## Hf2ZrSSe5 (space group Cm, no. 8), freestanding sheet, 1 layer
HSE06@PBE results
VBM depth below vacuum: 6.11 eV

## B1 PbTe, (110) facet, 4.6 Å film
PBE results
VBM depth below vacuum: 4.49 eV
measured: PbTe (Fm-3m): ionisation energy = 5 eV (photoemission threshold)

## SrZn2As2 (space group P-3m1, no. 164), (11-20) facet, 4.3 Å film
PBE results
VBM depth below vacuum: 4.22 eV

## HfSSe (space group P2/m, no. 10), freestanding sheet, 1 layer
HSE06@PBE results
VBM depth below vacuum: 6.20 eV

## Li3Bi (space group P63/mmc), (0001) surface, 12.7 Å film
HSE06 results
VBM depth below vacuum: 3.26 eV
measured: Li3Bi (Fm-3m): ionisation energy = 3.6 eV (photoemissive threshold)

## Sb2SeTe2 (space group Cm, no. 8), freestanding sheet, 1 layer
r2SCAN+rVV10 results
remark: doubtful
VBM depth below vacuum: 5.31 eV

## rutile HfO2 (space group P42/mnm), (001) surface, 8.1 Å film
PBE results
VBM depth below vacuum: 5.21 eV

## In2Ga2AlAs5 (space group R3m, no. 160), (11-20) facet, 8.2 Å film
PBEsol results
VBM depth below vacuum: 5.05 eV

## BaCd2P2 (space group P-3m1, no. 164), (11-20) facet, 4.5 Å film
PBE results
VBM depth below vacuum: 3.99 eV

## CdBiS2Cl (space group Pnma, no. 62), (001) facet, 12.5 Å film
PBEsol results
VBM depth below vacuum: 5.12 eV

## In4GaAs4Sb (space group R3m, no. 160), (11-20) facet, 4.3 Å film
LAK results
VBM depth below vacuum: 5.21 eV

## InN, film with its surfaces parallel to the (10-10) planes, about 12 Å thick, with Al for the outermost In
PBEsol results
VBM depth below vacuum: 5.23 eV

## GaAl3N3P (space group P3m1, no. 156), (11-20) facet, 6.6 Å film
r2SCAN results
VBM depth below vacuum: 5.14 eV

## SnSi2Ge3 (space group Imm2, no. 44), (010) facet, 18.2 Å film, hydrogen-capped
PBEsol results
VBM depth below vacuum: 4.14 eV

## wurtzite CdTe (space group P63mc), (11-20) surface, 11.5 Å film
optB88-vdW results
VBM depth below vacuum: 5.50 eV
measured: CdTe (F-43m): ionisation energy = 5.8 eV

## SnPtSe4 (space group C2/m, no. 12), freestanding sheet, 1 layer
PBE results
VBM depth below vacuum: 5.39 eV

## TiSiC2 (space group P3m1, no. 156), (11-20) facet, 6.5 Å film
PBE results
VBM depth below vacuum: 4.08 eV

## MgAl2S4 (space group R-3m, no. 166), freestanding sheet, 1 layer
r2SCAN+D4 results
VBM depth below vacuum: 5.58 eV

## Sb2Te3 (space group R-3m), sheet, 3 layers
HSE06 results
VBM depth below vacuum: 4.75 eV

## SnSSe (space group P3m1, no. 156), freestanding sheet, 2 layers
PBE0@PBE results
VBM depth below vacuum: 7.10 eV

## wurtzite SnC (space group P6_3mc, no. 186), (11-20) facet, 3.5 Å film, hydrogen-capped
vdW-DF-cx results
VBM depth below vacuum: 5.49 eV

## wurtzite AlAs, (11-20) facet, 12.1 Å film
RPBE results
VBM depth below vacuum: 5.23 eV
measured: AlAs (F-43m): ionisation energy = 6 eV

## zinc-blende BP (space group F-43m), (110) surface, 11.2 Å film
revPBE results
VBM depth below vacuum: 5.47 eV

## GeSiO4 (space group Cmmm), (010) surface, 6.1 Å film
PBE0@PBE results
VBM depth below vacuum: 9.72 eV

## ZnGaPS (space group R3m, no. 160), (11-20) facet, 7.6 Å film
PBEsol results
VBM depth below vacuum: 5.71 eV

## GaAl5N6 (space group P31m, no. 157), (10-10) facet, 9.4 Å film
PBE results
VBM depth below vacuum: 5.83 eV

## YScInN3 (space group Imm2, no. 44), (010) facet, 7.1 Å film
PW91 results
VBM depth below vacuum: 3.76 eV

## Ga2AlAs3 (space group Imm2, no. 44), (010) facet, 6.0 Å film
PBEsol results
VBM depth below vacuum: 5.24 eV

## CdZnTe2 (space group P3m1), (11-20) surface, 6.8 Å film
PBE results
VBM depth below vacuum: 5.50 eV

## ordered Mg0.5Hg0.5Te (space group R3m, no. 160), (11-20) facet, 9.2 Å film
r2SCAN results
VBM depth below vacuum: 5.61 eV

## AlBN2 (space group P3m1, no. 156), (11-20) facet, 7.1 Å film
HSE06@PBE results
VBM depth below vacuum: 5.82 eV

## rock-salt ScN (space group Fm-3m, no. 225), (001) facet, 4.5 Å film
PBEsol results
VBM depth below vacuum: 3.44 eV